First-principles data

1. ScAl (Pm3̄m), Mo diffusion via vacancies, on Al's site, paired with a vacancy of Al: optB86b-vdW on r²SCAN geometries (remark: the same calculation in r2SCAN missed its lab check; the whole cell distorts, so it may depend on the cell's size; an upper bound) activation energy of diffusion at a fixed vacancy concentration 2.91 eV
2. Ni₂Si (dinickel silicide) (Pnma), Os diffusion via vacancies, on Ni's site, paired with a vacancy of Ni, axes b < a < c: optB86b-vdW on r²SCAN geometries (remark: the same calculation in r2SCAN missed its lab check) activation energy of diffusion at a fixed vacancy concentration 1.50 eV